Calculations on NbSiC2 (space group P3m1) with PET-MAD-S 1.6 (machine-learned potential) yield a volume of 12.3 Å³/atom.